Calculated properties

Fe2IrRh6 in C2/m / MACE-MPA-0 (machine-learned potential) (remark: without LO-TO splitting) / highest-frequency Γ mode without LO–TO splitting 216 1/cm
In4GaP4Sb in Imm2 / PET-OMat-S+D3(BJ) (machine-learned potential) / E_form -0.15 eV per atom
ScGeBiTe4 in R3m / optB88-vdW (remark: doubtful: it includes the strain energy of another functional's geometry) / E_form -0.56 eV per atom
Y5ScSb6 in C2/m, Te_Sb (site 2 of 2), 1 in 18 / HSE06 hybrid DFT / density of states within about 0.4 eV of the Fermi energy 0.134 states/eV per atom